DFT results

formula & space group & case & functional & remark & energy of the overall reaction per atom removed [eV] \\
\hline
periodic bulk crystal of HfF$_4$ & C2/c & etch reaction HfF4(s) + 2 CH3SH(g) → HfF2(SCH3)2(g) + 2 HF(g) & ωB97M-V//r2SCAN+rVV10 & only r2SCAN+rVV10 has a lab check's verdict & 4.65 \\
LaF$_3$(0001) surface & - & reaction La* + 3 F* + pyridine(g) → La vacancy + LaF3(py)(g) (py = pyridine) at a top La atom (originally bonded to 9 F), 1.33 nm² cell & RPBE//r2SCAN+rVV10 & not checked against measurements & 2.24 \\
fluorinated rutile SnO2(110), with 9.3 F per nm² & - & reaction Sn* + 4 F* + 3 H2(g) → Sn vacancy + SnH3F(g) + 3 HF(g) at a top Sn atom (originally bonded to 5 O and 1 F), 1.29 nm² cell & r2SCAN+rVV10 & this method missed its lab check on which materials etch; sensitive to the slab's thickness & 7.05 \\
periodic bulk crystal of AlF$_3$ & R-3c & etch reaction AlF3(s) + HCl(g) → AlF2Cl(g) + HF(g) & RPBE//r2SCAN+rVV10 & only r2SCAN+rVV10 has a lab check's verdict & 2.01 \\
fluorinated α-Al2O3(0001), with 15.3 F per nm² & - & reaction Al* + 3 F* + Si(CH3)3(OCH3)(g) → Al vacancy + AlF2(OCH3)(g) + SiF(CH3)3(g) at a top Al atom (originally bonded to 3 O and 3 F), 1.37 nm² cell & r2SCAN+rVV10 & this method missed its lab check on which materials etch & 4.79 \\
HfF$_4$(100) surface & - & reaction Hf* + 4 F* + 3 Hacac(g) → Hf vacancy + HfF(acac)3(g) + 3 HF(g) at a top Hf atom (originally bonded to 6 F), 1.52 nm² cell & RPBE//r2SCAN+rVV10 & r2SCAN+rVV10 missed its lab check on which materials etch & 1.78 \\
fluorinated ZnO(10$\bar{1}$0) in the wurtzite structure, 11.9×10¹⁴ F/cm² & - & reaction Zn* + 2 F* + SiBr4(g) → Zn vacancy + ZnFBr(g) + SiFBr3(g) at a top Zn atom (originally bonded to 4 F and 1 O), 1.34 nm² cell & r2SCAN+rVV10 & this method missed its lab check on which materials etch; the surface is metastable, as it has a lower form & 1.38 \\
fluorinated ($\bar{1}$11) surface of monoclinic ZrO$_2$ with 18.0 F atoms per nm² & - & reaction Zr* + 4 F* + 2 C2H6(g) → Zr vacancy + ZrF2(C2H5)2(g) + 2 HF(g) at a top Zr atom (originally bonded to already come out onto the surface, 6.4 Å from its site, and has 6 F), in a rebuilt form of the surface, 1.33 nm² cell & r2SCAN+rVV10 & this method missed its lab check on which materials etch; the surface has many rebuilt forms, and lower ones may exist; the surface is metastable, as it has a lower form & 7.50 \\
chlorinated monoclinic HfO2(-111), with 9.2 Cl per nm² & - & reaction Hf* + 4 Cl* + PEt3(g) → Hf vacancy + HfCl4(PEt3)(g) at a top Hf atom (originally bonded to 4 O and 3 Cl), 1.31 nm² cell & ωB97M-V//r2SCAN+rVV10 & not checked against measurements; includes the strain of a crowded layer; may include a rearrangement of the surface & 0.64 \\
MgF$_2$(110) surface & - & reaction Mg* + 2 F* + H2(g) → Mg vacancy + MgHF(g) + HF(g) at a top Mg atom (originally bonded to 5 F), 1.58 nm² cell & rev-vdW-DF2//r2SCAN+rVV10 & r2SCAN+rVV10 missed its lab check on which materials etch & 7.02 \\
(100) surface of δ-ZnCl$_2$ & - & reaction Zn* + 2 Cl* + HNMe2(g) → Zn vacancy + ZnCl(NMe2)(g) + HCl(g) at a top Zn atom (originally bonded to 4 Cl), 1.82 nm² cell & HSE06-D3(BJ)//r2SCAN+rVV10 & r2SCAN+rVV10 missed its lab check on which materials etch & 3.92 \\
periodic bulk crystal of ZrF$_4$ & C2/c & etch reaction ZrF4(s) + Hdmae(g) → ZrF3(dmae)(g) + HF(g) (dmae = 2-dimethylaminoethoxide) & ωB97M-V//r2SCAN+rVV10 & only r2SCAN+rVV10 has a lab check's verdict & 2.31 \\
bulk NiCl2 & R-3m & etch reaction NiCl2(s) + CO(g) → NiCl2(CO)(g) & r2SCAN+rVV10 & another spin state is close in energy & 1.73 \\
YF$_3$(010) surface & - & reaction Y* + 3 F* + 3 HCl(g) → Y vacancy + YCl3(g) + 3 HF(g) at a top Y atom (originally bonded to 8 F), 1.66 nm² cell & rev-vdW-DF2//r2SCAN+rVV10 & r2SCAN+rVV10 missed its lab check on which materials etch & 5.90 \\
periodic bulk crystal of LaCl$_3$ & P63/m & etch reaction LaCl3(s) + 3 Hacac(g) → La(acac)3(g) + 3 HCl(g) & HSE06-D3(BJ)//r2SCAN+rVV10 & only r2SCAN+rVV10 has a lab check's verdict & 2.89 \\
fivefold site on the (100) surface of ScF$_3$ & - & reaction Sc* + 3 F* + SiBr4(g) → Sc vacancy + ScF2Br(g) + SiFBr3(g) at a top Sc atom (originally bonded to 5 F), 1.62 nm² cell & ωB97M-V//r2SCAN+rVV10 & r2SCAN+rVV10 missed its lab check on which materials etch; the vacancy's form may be peculiar to r2SCAN+rVV10 & 4.99 \\
CoCl$_2$(10$\bar{1}$4) surface & - & reaction Co* + 2 Cl* + 2 C2H6(g) → Co vacancy + Co(C2H5)2(g) + 2 HCl(g) at a top Co atom (originally bonded to 5 Cl), 1.49 nm² cell & HSE06-D3(BJ)//r2SCAN+rVV10 & r2SCAN+rVV10 missed its lab check on which materials etch; another spin state is close in energy; its electronic state is in doubt & 7.27 \\
InF$_3$(01$\bar{1}$2) surface & - & reaction In* + 3 F* + Si(CH3)3(OCH3)(g) → In vacancy + InF2(OCH3)(g) + SiF(CH3)3(g) at a top In atom (originally bonded to 6 F), 1.17 nm² cell & r2SCAN+rVV10 & this method missed its lab check on which materials etch & 4.82 \\
GaF$_3$(01$\bar{1}$2) with a single extra GaF$_3$ formula unit & - & reaction Ga* + 3 F* + 2 SiCl4(g) → GaFCl2(g) + 2 SiFCl3(g) at the added Ga atom (originally bonded to 6 F), 2.01 nm² cell & r2SCAN+rVV10 & this method missed its lab check on which materials etch & 1.12 \\
fluorinated anatase TiO2(101), with 10.3 F per nm² & - & reaction Ti* + 4 F* + 2 Al(CH3)3(g) → Ti vacancy + TiF2(CH3)2(g) + 2 AlF(CH3)2(g) at a top Ti atom (originally bonded to 4 O and 2 F), 1.16 nm² cell & r2SCAN+rVV10 & this method missed its lab check on which materials etch & 3.66 \\
fluorinated β-Ga2O3(010), with 11.6 F per nm² & - & reaction Ga* + 3 F* + 2 SiBr4(g) → Ga vacancy + GaFBr2(g) + 2 SiFBr3(g) at a top Ga atom (originally bonded to 3 F and 2 O), 1.37 nm² cell & RPBE//r2SCAN+rVV10 & r2SCAN+rVV10 missed its lab check on which materials etch; the surface is metastable, as it has a lower form & 0.24 \\
bulk ZnF2 & P42/mnm & etch reaction ZnF2(s) + 2 HNMe2(g) → Zn(NMe2)2(g) + 2 HF(g) & rev-vdW-DF2//r2SCAN+rVV10 & only r2SCAN+rVV10 has a lab check's verdict & 3.31 \\
periodic bulk crystal of MgCl$_2$ & R-3m & etch reaction MgCl2(s) + 2 THF(g) → MgCl2(THF)2(g) & RPBE//r2SCAN+rVV10 & only r2SCAN+rVV10 has a lab check's verdict & -0.04 \\
periodic bulk crystal of CdF$_2$ & Fm-3m & etch reaction CdF2(s) + CH4(g) → CdF(CH3)(g) + HF(g) & RPBE//r2SCAN+rVV10 & only r2SCAN+rVV10 has a lab check's verdict & 1.95 \\